{"formula": "zinc monoxide", "sg": "P63mc", "case": "cadmium on the zinc sublattice at a threading edge dislocation with b = 1/3⟨11-20⟩, Burgers vector 1/3⟨11-20⟩, line along [0001], glide plane (1-100), core structure: 8 ring, one defect per 10.4 Å of line", "xc": "DFT-r2SCAN", "nearest-neighbor distance of Cd at the dislocation core, charge state 0 [Å]": 2.27, "net atomic charge of Cd at the dislocation core from Löwdin population analysis, charge state 0 [e]": 1.43, "core-centre distance of the minimum-energy site, charge 0 [Å]": 2.1, "excess Voronoi volume, in the undecorated dislocation core, of the lowest-energy site for defect charge 0 [%]": 3.1}